Crystal & Space group & Case & Functional & Remark & Result & observed \\
\hline
Fm-3m CaS(100) on R-3m RbLuS2(0001) & - & - & r²SCAN+rVV10 & - & work of separation 0.162 J/m²; shortest distance across 3.53 Å; interface dipole 0.582 eV & - \\
Pnma SrHfO3(010) on P42/nmc HfO2(001), fit 2 & - & - & r²SCAN+rVV10 with HSE06 band edges & - & valence offset (film less substrate) 1.32 eV; conduction offset (film less substrate) 0.763 eV & - \\
CuBeAlSi$_{2}$S$_{7}$ & P3$_{1}$ & - & r2SCAN meta-GGA & - & bulk modulus 45 GPa & - \\
V(110) on TiO2(110) (rutile structure) & - & - & r²SCAN+rVV10 & - & spacing 1.17 Å & - \\
Ag(111)/cubic ZnS(110) stack, lattice match 3 & - & - & r²SCAN+rVV10 with HSE06 band edges & this method failed a lab check: a barrier's change between two metals on one substrate & electron barrier 1.51 eV; hole barrier 1.89 eV & Ag on ZnS: Schottky barrier for electrons = 1.65 eV (300 K, vacuum cleaved, photoresponse) \\
Pnma CoB(110) on Pm-3m BaSnO3(100) & - & - & r²SCAN+rVV10 & - & shortest distance across 1.39 Å; interface dipole 1.26 eV & - \\
TiB$_{2}$(10$\bar{1}$2) on a Ca$_{4}$Al$_{6}$O$_{13}$(100) substrate & - & - & r²SCAN+rVV10 & - & shortest distance across 2.07 Å; interface dipole 2.33 eV & - \\
Fm-3m LiBr(100) on F-43m CuCl(100) & - & - & r²SCAN+rVV10 with HSE06 band edges & - & valence offset (film less substrate) -1.43 eV; conduction offset (film less substrate) 2.34 eV & - \\
TiTaC2 & R-3m & - & r2SCAN meta-GGA & - & bulk modulus 298 GPa & - \\
Hf$_{5}$Ir$_{2}$Sb & I4/mcm & - & r2SCAN meta-GGA & - & magnetic moment 0.00 μB/atom & - \\
Fm-3m Pt(100) on P42/mnm ZnF2(101), fit 4 & - & - & r²SCAN+rVV10 & this method failed a lab check: work of separation & work of separation 0.841 J/m² & - \\
Na5Mg6Zn4Al5S20 & Pc & - & r2SCAN meta-GGA & - & volume 22.2 Å³/atom & - \\
Cu(100) on a CaSnF$_{6}$(11$\bar{2}$0) substrate & - & - & r²SCAN+rVV10 & this method failed a lab check: work of separation & work of separation 0.502 J/m² & - \\
V(110) on Sr2TiO4(001) (K2NiF4 structure) & - & - & r²SCAN+rVV10 & this method failed a lab check: a work of adhesion's change between two substrates & work of separation 1.64 J/m²; work of adhesion (at most twice the metal's surface energy) 1.64 J/m²; contact angle 116 degrees & - \\
Si(110) contacted by Ca$_{5}$Ge$_{3}$ & - & - & r²SCAN with HSE06 band edges & - & electron barrier 0.606 eV; hole barrier 0.513 eV & - \\
MgO(100)/Sr$_{3}$SiO$_{5}$(101) heterojunction & - & - & r²SCAN+rVV10 with HSE06 band edges & - & valence offset (film less substrate) -0.293 eV; conduction offset (film less substrate) 0.788 eV & - \\
Nb$_{5}$N$_{6}$(10$\bar{1}$0) on a SrSe(100) substrate, lattice match 2 & - & - & r²SCAN+rVV10 & this method failed a lab check: work of separation & work of separation 1.55 J/m² & - \\
NiTi$_{2}$Te$_{6}$ & P$\bar{3}$m1 & partner: CaF2(111) & r²SCAN+rVV10 with HSE06's edges & - & Schottky barrier for electrons against CaF2(111) by r2SCAN+rVV10 with HSE06's edges 4.94 eV; Schottky barrier for holes against CaF2(111) by r2SCAN+rVV10 with HSE06's edges 4.58 eV & - \\
YSc$_{2}$B$_{6}$ & P6/mmm & - & r2SCAN meta-GGA & - & mass that the first step takes up as Mg 4.5 % & - \\
NaF(100)/triclinic HfZrO$_{4}$(001) [baddeleyite (001)] heterojunction, lattice match 2 & - & - & r²SCAN+rVV10 with HSE06 band edges & - & valence offset (film less substrate) -2.26 eV; conduction offset (film less substrate) 1.21 eV & - \\
P63/mmc MnAs(10-10) on Pm-3m SrTiO3(110), fit 4 & - & - & r²SCAN+rVV10 & this method failed a lab check: work of separation & work of separation 0.699 J/m² & - \\
Fm-3m Pt(100) on Fm-3m NbC(100) & - & - & r²SCAN+rVV10 & - & work of separation 3.60 J/m²; shortest distance across 2.08 Å; contact potential 2.08 eV & - \\
single-layer HfSe$_{2}$ supported on 1T-TaSe$_{2}$ & - & - & r²SCAN+rVV10 with HSE06 band edges & this method failed a lab check: a barrier's change between two contacts, against spectra & electron barrier 0.321 eV; hole barrier 0.815 eV & - \\
HfRuRh$_{2}$In$_{2}$ & P4mm & - & DFT (PBEsol) & - & volume 16.4 Å³/atom & - \\